Calculated properties

Q: What does rev-vdW-DF2 give for bulk solid SiBr4 (molecular solid, P21/c, 4 f.u. per primitive cell) (remark: this method missed its lab check on differences between like compounds; melting and decomposition are ignored; this functional's sublimation energies depend on the pseudopotentials)?
A: The log10 of the vapor pressure in Pa (-50 °C) is -0.4, the log10 of the vapor pressure in Pa (0 °C) is 2.1, the log10 of the vapor pressure in Pa (25 °C) is 3.1, the log10 of the vapor pressure in Pa (50 °C) is 3.8 and the sublimation temperature at a vapor pressure of 1 Torr is 273 K.

Q: What does HSE06 on r2SCAN+rVV10 geometries give for Gd,Sc-codoped polar orthorhombic (Pca2_1) Hf0.5Zr0.5O2 with Gd on 6.25% and Sc on 6.25% of the cation sites and compensating vacancies on 3.12% of the O sites (unstressed, one Hf14Zr14Gd2Sc2O62 SQS, uniform polarization inversion, polar → tetragonal → reversed polar) (remark: not checked against measurements; the polar phase is strongly distorted; the tetragonal structure is distorted; the reversed state isn't stable)?
A: The barrier to reach the tetragonal phase is 25.5 meV per formula unit.

Task: estimate the r2SCAN+rVV10 result for a superlattice of alternating (110) layers of perovskite SrTiO3 and LaAlO3 (1 and 1 cation planes in turn, stress-free, space group Pmma, pseudocubic axes a ≤ b) (remark: not checked against measurements).
Answer: lattice constant a 3.833 Å, lattice constant b 3.833 Å, lattice constant c 3.853 Å, volume per formula unit 56.62 Å³, mean bond angle at the anions that join octahedra 170.3 degrees and largest deviation of a cell angle from 90° 0.1 degrees

Task: estimate the transition-state theory on r2SCAN+rVV10 result for tetrakis(dimethylamido)molybdenum adsorbed on a full inhibitor layer of (dimethylamino)trimethylsilane (bound by SiMe3(NMe2) + H* → SiC3H9* + C2H7N; 2.8 per nm²), less one molecule per cell, on amorphous SiO2 surface with an OH density of 4.1 nm⁻² (simulation cell cross-section 1.45 nm²) (remark: not checked against measurements; one patch of a glass that a learned potential made; the slab has a lower form; with estimated vibrations).
Answer: Arrhenius activation energy of molecular desorption (250 °C) 0.59 eV, log10 of the prefactor of molecular desorption in s⁻¹ (250 °C) 18.6, log10 of the rate constant of molecular desorption in s⁻¹ (150 °C) 11.6 and log10 of the rate constant of molecular desorption in s⁻¹ (250 °C) 13.0

Task: estimate the r2SCAN+rVV10 result for one CO2 molecule in non-crystalline SiBCN with 8 atom % H (represented by Si28B24N54C8H10) (most favorable site in one cell, center to nearest glass atom 2.78 Å before insertion, shortest contact after insertion 2.20 Å for O–H, no thermal motion) (remark: the glass is a bond-switching model; for the intact gas, which may also react with the glass).
Answer: harmonic wavenumber of the guest with the glass held still (7th highest mode) 120 cm-1, harmonic wavenumber of the guest with the glass held still (8th highest mode) 80 cm-1 and harmonic wavenumber of the guest with the glass held still (9th highest mode) 70 cm-1

Q: What does r2SCAN-D4//ωB97X-D3(BJ) give for gaseous WClBr3 (name: tribromochlorotungsten) (remark: not checked against measurements)?
A: The vertical ionization energy is 7.88 eV, the adiabatic ionization energy is 7.73 eV, the vertical electron affinity is 1.53 eV, the adiabatic electron affinity is 2.06 eV and the anion vertical detachment energy is 2.58 eV.

Q: What does PBE0-D3(BJ)//ωB97X-D3(BJ) give for the gas-phase dissociative ionization e⁻ + HC3N → CHCC + N⁺ + 2 e⁻ (parent molecule: cyanoacetylene)?
A: The thermochemical threshold energy at 0 K is 23.05 eV.

Q: What does r2SCAN+rVV10 give for free-standing α-Al2O3 in the corundum structure (R-3c, (0001) slab, thickness = 6 cation layers) (indexing cell: 4.8 × 4.8 × 13.0 Å, adsorbates: none) (remark: the same calculation in HSE06 missed its lab check; the k-mesh can miss a band edge)?
A: The ionisation energy (from the bulk band edge, mean of both faces) is 6.79 eV.